Calculated properties

r2SCAN+rVV10 run on Ge1 Mn2 Se6 Ta1 (No. 62) finished: largest atomic magnetic moment = 4.30 Bohr magnetons, saturation magnetization = 0.00 T, magnitude of the spin polarisation of the Fermi-level density of states = 0.00 %, E(lowest non-FM order) − E(FM) = -49 meV per magnetic atom
r2SCAN+U run on Ba2 Mn1 O4 (No. 139) finished: largest atomic magnetic moment = 2.62 Bohr magnetons, saturation magnetization = 0.00 T, E(lowest non-FM order) − E(FM) = -27 meV per magnetic atom
r²SCAN run on TmCrGe (Pnma) (remark: 4f moments left out) finished: largest atomic magnetic moment = 3.49 Bohr magnetons, saturation magnetization = 0.00 T, magnitude of the spin polarisation of the Fermi-level density of states = 0.00 %, E(lowest non-FM order) − E(FM) = -255 meV per magnetic atom
r²SCAN run on Co1 Mn2 Zn1 (No. 1) (remark: the magnetic order is undecided) finished: largest atomic magnetic moment = 3.85 Bohr magnetons, saturation magnetization = 0.51 T, magnitude of the spin polarisation of the Fermi-level density of states = 2 %, E(lowest non-FM order) − E(FM) = -38 meV per magnetic atom
r²SCAN run on B1 Hf2 (No. 164) finished: largest atomic magnetic moment = 0.05 Bohr magnetons, saturation magnetization = 0.00 T, magnitude of the spin polarisation of the Fermi-level density of states = 0.00 %, E(lowest non-FM order) − E(FM) = -35 meV per magnetic atom
r2SCAN+U run on O2 W1 (No. 60) finished: largest atomic magnetic moment = 0.89 Bohr magnetons, saturation magnetization = 0.00 T, E(lowest non-FM order) − E(FM) = -26 meV per magnetic atom
r²SCAN run on Ba4 Ir2 O12 Ti1 (No. 166) finished: largest atomic magnetic moment = 0.97 Bohr magnetons, saturation magnetization = 0.00 T, E(lowest non-FM order) − E(FM) = -50 meV per magnetic atom
r2SCAN+rVV10 run on MgCr2ZrTe5 (P21/m) (remark: the magnetic order is undecided) finished: largest atomic magnetic moment = 3.63 Bohr magnetons, saturation magnetization = 0.34 T, magnitude of the spin polarisation of the Fermi-level density of states = 43 %, E(lowest non-FM order) − E(FM) = 0.0 meV per magnetic atom
HSE run on O4 Os1 Sc1 (No. 109) finished: largest atomic magnetic moment = 1.28 Bohr magnetons, saturation magnetization = 0.00 T, E(lowest non-FM order) − E(FM) = -142 meV per magnetic atom
r2SCAN+U run on Mn2 O6 S1 (No. 160) (remark: the magnetic order is undecided) finished: largest atomic magnetic moment = 3.75 Bohr magnetons, saturation magnetization = 0.75 T, magnitude of the spin polarisation of the Fermi-level density of states = 100 %, E(lowest non-FM order) − E(FM) = 3 meV per magnetic atom
r2SCAN+U run on O9 Sr1 V4 (No. 85) (remark: the magnetic order is undecided) finished: largest atomic magnetic moment = 0.70 Bohr magnetons, saturation magnetization = 0.00 T, E(lowest non-FM order) − E(FM) = -3 meV per magnetic atom
r²SCAN run on Ba2 F2 Mn2 O1 Se2 (No. 139) finished: largest atomic magnetic moment = 4.02 Bohr magnetons, saturation magnetization = 0.00 T, E(lowest non-FM order) − E(FM) = -118 meV per magnetic atom
r2SCAN+U run on Mo1 Ni2 O6 (No. 147) finished: largest atomic magnetic moment = 1.70 Bohr magnetons, E(lowest non-FM order) − E(FM) = -9 meV per magnetic atom
r2SCAN+rVV10 run on F7 La1 Ru1 (No. 4) finished: largest atomic magnetic moment = 1.15 Bohr magnetons, saturation magnetization = 0.00 T, E(lowest non-FM order) − E(FM) = -2 meV per magnetic atom
r2SCAN+rVV10 run on Co2IrO6 (P-31m) finished: largest atomic magnetic moment = 0.85 Bohr magnetons, saturation magnetization = 0.00 T, E(lowest non-FM order) − E(FM) = -13 meV per magnetic atom
r²SCAN run on Cr1 Ga8 Ti7 (No. 139) finished: largest atomic magnetic moment = 3.16 Bohr magnetons, saturation magnetization = 0.00 T, magnitude of the spin polarisation of the Fermi-level density of states = 0.00 %, E(lowest non-FM order) − E(FM) = -17 meV per magnetic atom
r²SCAN run on B1 Ir1 Mn1 (No. 62) finished: largest atomic magnetic moment = 3.58 Bohr magnetons, saturation magnetization = 0.00 T, magnitude of the spin polarisation of the Fermi-level density of states = 0.00 %, E(lowest non-FM order) − E(FM) = -173 meV per magnetic atom
r²SCAN run on Bi2 Mn2 O3 Se2 (No. 139) finished: largest atomic magnetic moment = 3.80 Bohr magnetons, saturation magnetization = 0.00 T, E(lowest non-FM order) − E(FM) = -226 meV per magnetic atom
r2SCAN+rVV10 run on Al2 Nb1 Te6 V1 (No. 1) finished: largest atomic magnetic moment = 2.29 Bohr magnetons, saturation magnetization = 0.00 T, E(lowest non-FM order) − E(FM) = -16 meV per magnetic atom
r²SCAN run on C5 Cr1 Nb5 (No. 8) finished: largest atomic magnetic moment = 2.07 Bohr magnetons, saturation magnetization = 0.00 T, magnitude of the spin polarisation of the Fermi-level density of states = 0.00 %, E(lowest non-FM order) − E(FM) = -9 meV per magnetic atom
r²SCAN run on Y2TiN2 (I4/mmm) (remark: the magnetic order is undecided) finished: largest atomic magnetic moment = 0.04 Bohr magnetons, saturation magnetization = 0.03 T, magnitude of the spin polarisation of the Fermi-level density of states = 32 %
r²SCAN run on Nb3 Te4 Ti1 V1 (No. 8) finished: largest atomic magnetic moment = 1.92 Bohr magnetons, saturation magnetization = 0.00 T, magnitude of the spin polarisation of the Fermi-level density of states = 0.00 %, E(lowest non-FM order) − E(FM) = -5 meV per magnetic atom
r²SCAN run on Al1 Ni3 O6 (No. 164) (remark: the magnetic order is undecided) finished: largest atomic magnetic moment = 1.62 Bohr magnetons, saturation magnetization = 0.36 T, magnitude of the spin polarisation of the Fermi-level density of states = 100 %, E(lowest non-FM order) − E(FM) = 1 meV per magnetic atom
r2SCAN+rVV10 run on Rh1 S4 V1 (No. 1) finished: largest atomic magnetic moment = 1.76 Bohr magnetons, saturation magnetization = 0.00 T, magnitude of the spin polarisation of the Fermi-level density of states = 0.00 %, E(lowest non-FM order) − E(FM) = -11 meV per magnetic atom
r2SCAN+U run on O5 V1 Zn3 (No. 2) finished: largest atomic magnetic moment = 0.72 Bohr magnetons, saturation magnetization = 0.00 T, E(lowest non-FM order) − E(FM) = -1 meV per magnetic atom
r²SCAN run on Fe2 Mg1 O4 (No. 166) finished: largest atomic magnetic moment = 3.52 Bohr magnetons, saturation magnetization = 0.00 T, E(lowest non-FM order) − E(FM) = -266 meV per magnetic atom [expt.: Fe2 Mg1 O4 (spinel, Fd-3m): ordered moment = 2.48 μB (for Fe, Fe3+ on octahedral B site, 14 mol% Mg on A sites, neutron diffraction), saturation magnetisation = 0.138 T (298 K, depends on heat treatment)]
r2SCAN+rVV10 run on B4 Bi7 Co1 O18 (No. 1) (remark: the magnetic order is undecided) finished: largest atomic magnetic moment = 2.70 Bohr magnetons, saturation magnetization = 0.00 T
r²SCAN run on CuPd2F6 (P21/c) finished: largest atomic magnetic moment = 1.35 Bohr magnetons, E(lowest non-FM order) − E(FM) = -84 meV per magnetic atom
r²SCAN run on Ca1 F1 Mn1 O4 Si1 (No. 2) finished: largest atomic magnetic moment = 3.35 Bohr magnetons, saturation magnetization = 0.00 T, E(lowest non-FM order) − E(FM) = -19.3 meV per magnetic atom
r²SCAN run on CrFeNi2 (C2/m) finished: largest atomic magnetic moment = 3.21 Bohr magnetons, saturation magnetization = 1.15 T, magnitude of the spin polarisation of the Fermi-level density of states = 32 %
r²SCAN run on Fe2 Rh1 (No. 139) finished: largest atomic magnetic moment = 3.14 Bohr magnetons, saturation magnetization = 2.12 T, magnitude of the spin polarisation of the Fermi-level density of states = 55 %, E(lowest non-FM order) − E(FM) = 158 meV per magnetic atom
r²SCAN run on Hf1 Mn1 Mo2 (No. 129) finished: largest atomic magnetic moment = 3.93 Bohr magnetons, saturation magnetization = 0.00 T, magnitude of the spin polarisation of the Fermi-level density of states = 0.00 %